First-principles data

Calculations on SrMgAu2Ga2 (space group P-3m1) with PET-OMat-S (machine-learned potential) yield an elastic tensor component C44 of 21.84 GPa, a Voigt-Reuss-Hill Poisson ratio ν_VRH of 0.300, a longitudinal acoustic velocity (polycrystalline average) of 3.342 km s⁻¹, a transverse wave speed cT in a polycrystalline solid of 1.786 km s⁻¹ and an elastic Debye temperature θD of 212.3 K.
Calculations on Ni2Cu2Al3 (space group R3m) with PET-OMat-S (machine-learned potential) yield an elastic tensor component C44 of 51.85 GPa, a Voigt-Reuss-Hill Poisson ratio ν_VRH of 0.328, a longitudinal acoustic velocity (polycrystalline average) of 5.581 km s⁻¹, a transverse wave speed cT in a polycrystalline solid of 2.823 km s⁻¹ and an elastic Debye temperature θD of 401.0 K.